Calculations on Pb3 Y1 in Pm$\bar{3}$m with r²SCAN (remark: doubtful) yield a density of states within about 0.2 eV of the Fermi energy of 0.513 states/eV per atom and an average band velocity magnitude at E$_{F}$ of 6.388 10⁵ m/s.
With rev-vdW-DF2, we obtain for MoSeTe in P-6m2 (+0.75% biaxial strain in the (0001) plane) an a-axis lattice constant of 3.449 Å, a c-axis lattice parameter of 27.11 Å, a ρ of 7.193 g/cc, an average nearest-neighbor distance of 2.632 Å, a shortest Te–neighbor distance in the first coordination shell of 2.723 Å and a longest Te bond length in the first coordination shell of 2.731 Å.
Calculations on Al2 O6 Sn1 Sr1 in P4/mmm with rigid-ion Morse (force field) yield a lowest ω$_{opt}$(Γ) (< 0 if imaginary) of -139.7 cm^-1.
Calculations on NbWCr2N2 in P4/nmm with r²SCAN yield a density of states within about 0.4 eV of the Fermi energy of 0.382 states/eV per atom.